DFT results

At the r²SCAN+rVV10 level, the reaction AlMe3 → C3H8Al* + H* (by C-H scission; AlMe3 = trimethylaluminium) at a full inhibitor layer of (dimethylamino)trimethylsilane (bound by SiMe3(NMe2) → SiC5H14N* + ½ H2; 2.0 per nm²) on clean W(110) (slab cell with a surface area of 1.48 nm²) (remark: not checked against measurements; other bonds change too; the top may be a constrained point on the way into the layer) shows a transition-state energy (relative to the separated reactants) of -0.24 eV and a shift of the transition-state energy by the inhibitor (inhibited less uninhibited surface, each at its best site) of 1.57 eV.
According to rev-vdW-DF2//r²SCAN+rVV10, the reaction [C2H3O2]* + MoO2Cl2 → Cl* + [C2H3O2]MoO2Cl at a full inhibitor layer of acetic acid (bound by AcOH + NH2* → C2H3O2* + NH3; 4.3 per nm²), less one molecule per cell, on amorphous Si3N4 surface with 4.3 NH2 nm⁻² and 4.3 NH nm⁻² (slab cell with a surface area of 1.16 nm²) (remark: not checked against measurements; from a constrained structure, not a true saddle; its edge-sharing tetrahedra may be unusually reactive; one patch of a glass that a learned potential made; the slab has a lower form) has a transition-state energy (relative to the separated reactants) of 0.70 eV and an activation barrier (from the adsorbed state) of 1.77 eV.